First-principles data

(SF3)(BF4) (trifluorosulfonium tetrafluoroborate) [R3m, no. 160]
functional: r²SCAN+rVV10
ρ_calc: 2.32 g/cm^3
formation energy ΔE_cp relative to the most competing phases: 15 meV atom⁻¹
cohesion energy: 4.07 eV/atom

Ge3TeSe2 [Pnma, no. 62]
functional: r²SCAN+rVV10
ρ_calc: 5.49 g/cm^3
formation energy ΔE_cp relative to the most competing phases: 48 meV atom⁻¹
cohesion energy: 3.48 eV/atom